rMS-RPBEl predicts that ZnSnPAs in I2$_1$2$_1$2$_1$ has an orientationally averaged effective hole mass (harmonic average) of 0.107 m0. r²SCAN+rVV10 gives Na$_2$PbGeTe$_3$Se in Cm an orientationally averaged effective hole mass (harmonic average) of 0.453 m0 and a mixing enthalpy with respect to Cm Na$_2$PbGeSe$_4$ and Cm Na$_2$PbGeTe$_4$ of -3.866 meV atom⁻¹. r²SCAN+SOC gives Fr$_2$TlInCl$_6$ in Fm$\bar{3}$m an orientationally averaged effective hole mass (harmonic average) of 0.698 m0. HISS predicts that Rb3Na2I5 in Immm (remark: doubtful) has an orientationally averaged effective hole mass (harmonic average) of 1.099 m0. r²SCAN+D3(BJ) gives Cs$_2$Ag$_2$Si$_3$C in Pmm2 (remark: doubtful) an orientationally averaged effective hole mass (harmonic average) of 1.361 m0. LDA gives Sc$_2$Se$_3$ in P2$_1$/m an orientationally averaged effective hole mass (harmonic average) of 0.332 m0, a Hill shear modulus of 27.65 GPa, a VRH-averaged elastic modulus E of 69.61 GPa, a Poisson's ratio (Voigt–Reuss–Hill average) of 0.259 and an isotropic aggregate V$_P$ of 4.222 km s⁻¹. PBEsol gives SrBiS$_2$Cl in C2/m an orientationally averaged effective hole mass (harmonic average) of 2.873 m0, a Hill shear modulus of 11.30 GPa, a VRH-averaged elastic modulus E of 29.97 GPa, a Poisson's ratio (Voigt–Reuss–Hill average) of 0.326 and an isotropic aggregate V$_P$ of 3.066 km s⁻¹. r²SCAN-L gives IrPTe in Pmn2$_1$ an orientationally averaged effective hole mass (harmonic average) of 0.291 m0.